Simulation summary

| formula | space group | case | functional | result | experiment |
|---|---|---|---|---|---|
| Sc4Sb3S | Cmmm | - | DFT (r2SCAN) | mass per unit volume 5.094 g cm⁻³; average distance from each atom to its closest neighbor 2.819 Å; unit-cell parameter a 8.128 Å; lattice constant b 11.45 Å; c 4.042 Å; average nearest-neighbor distance at the 6-coordinate Sb site 2.894 Å | - |
| CuGaSn | F4̄3m, no. 216 | - | DFT (r2SCAN) | mass per unit volume 7.363 g cm⁻³; average distance from each atom to its closest neighbor 2.643 Å; unit-cell parameter a 6.103 Å; average nearest-neighbor distance at the 8-coordinate Cu site 2.643 Å | - |
| Ti₄IrAu | P4/mmm, no. 123 | - | DFT (r2SCAN) | mass per unit volume 9.944 g cm⁻³; average distance from each atom to its closest neighbor 2.746 Å; unit-cell parameter a 3.037 Å; c 10.51 Å; average nearest-neighbor distance at the 8-coordinate Au site 2.843 Å | - |
| fluorite-type PtSn₂ | Fm3̄m, no. 225 | (110) biaxial strain, ε = +1.2% | DFT (r2SCAN) | mass per unit volume 10.43 g cm⁻³; average distance from each atom to its closest neighbor 2.802 Å; d_min(Pt–first shell) 2.802 Å; longest Pt–X distance (X = first-shell neighbor) 2.833 Å; strain along the (110) plane normal -1.380 % | - |
| Pb₂Bi₂STe₄ | R3m, no. 160 | - | r²SCAN+rVV10 | mass per unit volume 7.559 g cm⁻³; average distance from each atom to its closest neighbor 3.008 Å; unit-cell parameter a 4.365 Å; c 54.92 Å; average nearest-neighbor distance at the 3-coordinate Pb site 2.910 Å | - |
| Ba2Fe2Rh2As3P | C2 | - | DFT (r2SCAN) | mass per unit volume 6.981 g cm⁻³; average distance from each atom to its closest neighbor 2.515 Å; unit-cell parameter a 5.618 Å; lattice constant b 12.78 Å; c 5.619 Å; conventional unit-cell parameter β 90.26 deg | - |
| Hg2GeTe4 | I-42m | - | hybrid DFT (HSE06) | mass per unit volume 6.626 g cm⁻³; average distance from each atom to its closest neighbor 2.667 Å; unit-cell parameter a 6.496 Å; c 11.69 Å; average nearest-neighbor distance at the 4-coordinate Hg site 2.842 Å | - |
| CsRbSrTe₂O₈ | R3m, no. 160 | - | DFT (r2SCAN) | mass per unit volume 4.679 g cm⁻³; average distance from each atom to its closest neighbor 2.022 Å; unit-cell parameter a 6.100 Å; average nearest-neighbor distance at the 4-coordinate Te site 1.821 Å | - |
| K₂PtO₂ | Cmc2₁, no. 36 | - | DFT (r2SCAN) | mass per unit volume 6.055 g cm⁻³; average distance from each atom to its closest neighbor 2.288 Å; unit-cell parameter a 3.191 Å; lattice constant b 11.03 Å; c 9.518 Å; average nearest-neighbor distance at the 2-coordinate O site 2.063 Å | - |
| NaHS | R3m, no. 160 | - | hybrid DFT (HSE06) | mass per unit volume 1.792 g cm⁻³; average distance from each atom to its closest neighbor 1.758 Å; unit-cell parameter a 4.466 Å; c 9.023 Å; average nearest-neighbor distance at the 3-coordinate Na site 2.593 Å | NaHS (R-3m): density = 1.79 g/cm³ (298 K) |
| SnHgSe₂ | Pmmn, no. 59 | - | r²SCAN+rVV10 | mass per unit volume 7.062 g cm⁻³; average distance from each atom to its closest neighbor 2.712 Å; unit-cell parameter a 4.289 Å; lattice constant b 4.355 Å; c 12.02 Å; average nearest-neighbor distance at the 4-coordinate Hg site 2.775 Å | - |
| BaCaZnAg | Amm2 | - | DFT (r2SCAN) | mass per unit volume 4.601 g cm⁻³; average distance from each atom to its closest neighbor 2.987 Å; unit-cell parameter a 4.672 Å; lattice constant b 4.495 Å; c 12.05 Å; average nearest-neighbor distance at the 9-coordinate Zn site 3.230 Å | - |
| Zr4SiC2Sb | P-6m2 | - | DFT (PBEsol) | mass per unit volume 6.737 g cm⁻³; average distance from each atom to its closest neighbor 2.453 Å; unit-cell parameter a 3.336 Å; c 13.78 Å; average nearest-neighbor distance at the 12-coordinate Si site 3.081 Å | - |
| Ti₂Os₃P₂ | R3m, no. 160 | - | hybrid DFT (HSE06) | mass per unit volume 12.09 g cm⁻³; average distance from each atom to its closest neighbor 2.479 Å; unit-cell parameter a 4.119 Å; c 20.43 Å; d_avg (Os site to first-shell neighbours) 2.675 Å | - |
| PtZnAgSb | F-43m | - | DFT (r2SCAN) | mass per unit volume 11.36 g cm⁻³; average distance from each atom to its closest neighbor 2.854 Å; unit-cell parameter a 6.592 Å; average nearest-neighbor distance at the 8-coordinate Zn site 2.854 Å | - |
| Pb4CGe3 | P-4m2 | - | DFT (r2SCAN) | mass per unit volume 7.751 g cm⁻³; average distance from each atom to its closest neighbor 2.607 Å; unit-cell parameter a 4.292 Å; c 12.31 Å; average nearest-neighbor distance at the 4-coordinate Pb site 2.647 Å | - |
| Mo3Nb3Pt2 | R32 | - | DFT (r2SCAN) | mass per unit volume 12.11 g cm⁻³; average distance from each atom to its closest neighbor 2.608 Å; unit-cell parameter a 7.169 Å; c 8.841 Å; average nearest-neighbor distance at the 14-coordinate Mo site 2.950 Å | - |
| Cd₃ZnO₄ | R3m, no. 160 | - | DFT (r2SCAN) | mass per unit volume 6.419 g cm⁻³; average distance from each atom to its closest neighbor 2.103 Å; unit-cell parameter a 3.466 Å; c 34.81 Å; average nearest-neighbor distance at the 4-coordinate O site 2.144 Å | - |
| SrMgSi4 | P6/mmm | - | DFT (r2SCAN) | mass per unit volume 3.174 g cm⁻³; average distance from each atom to its closest neighbor 2.667 Å; unit-cell parameter a 4.491 Å; c 6.717 Å; average nearest-neighbor distance at the 10-coordinate Si site 2.890 Å | - |
| Sc₃Cu₂Sn₃ | P6̄2m, no. 189 | - | DFT (r2SCAN) | mass per unit volume 6.355 g cm⁻³; average distance from each atom to its closest neighbor 2.762 Å; unit-cell parameter a 7.388 Å; c 3.417 Å; average nearest-neighbor distance at the 11-coordinate Cu site 2.927 Å | - |
| AgBa2TlI6 | R3 | - | DFT (r2SCAN) | mass per unit volume 4.770 g cm⁻³; average distance from each atom to its closest neighbor 3.202 Å; unit-cell parameter a 8.451 Å; c 22.76 Å; average nearest-neighbor distance at the 6-coordinate Ag site 3.107 Å | - |
| CdSe | Fm-3m | -1% biaxial strain in the (001) plane | DFT (r2SCAN) | mass per unit volume 7.002 g cm⁻³; average distance from each atom to its closest neighbor 2.814 Å; d_min(Se–first shell) 2.814 Å; longest Se–X distance (X = first-shell neighbor) 2.865 Å; strain along the (001) plane normal 0.792 % | unstrained CdSe (cadmoselite, wurtzite type, P63mc): density = 5.66 g/cm³ (X-ray density) |
| CsRb₂BiF₆ | R3, no. 146 | - | hybrid DFT (HSE06) | mass per unit volume 4.400 g cm⁻³; average distance from each atom to its closest neighbor 2.450 Å; unit-cell parameter a 6.884 Å; c 17.29 Å; average nearest-neighbor distance at the 6-coordinate Bi site 2.270 Å | - |
| Ag₂TeF₆ | R3̄, no. 148 | - | r²SCAN+D3(BJ) | mass per unit volume 5.711 g cm⁻³; average distance from each atom to its closest neighbor 2.171 Å; unit-cell parameter a 6.312 Å; c 11.56 Å; average nearest-neighbor distance at the 3-coordinate F site 2.349 Å | - |